Calculated properties

compound; system; method; remark; result
SiO2/Si(001) (model 3); "Si atom (bonded to 2 O at 1.63 Å, 1 S at 2.12 Å and 1 Si at 2.31 Å; bonded to the added S; 0.1 Å into the Si from the interface) at a regular Si-Si bond with added S (charge 0; 1.5 Å into the Si from the interface) in a stack"; HSE06 ΔSCF; "atoms' shifts narrowly missed their lab check; one small model of the interface; the frozen core made Si's shifts 12% too large in test molecules"; ΔBE (Si 2p, same atom, with defect minus without) 0.71 eV
SiO2 on the Si3N4 substrate; "Si atom (bonded to 4 O at 1.59 to 1.63 Å; 4.9 Å into the amorphous SiO2 from the interface) in a stack"; r2SCAN ΔSCF on HSE06 geometries; "atoms' shifts narrowly missed their lab check; one small model of the interface; the frozen core made Si's shifts 12% too large in test molecules; includes this model's interface dipole"; Si 2p BE shift (reference: mean peak position inside the amorphous Si3N4 film) 1.56 eV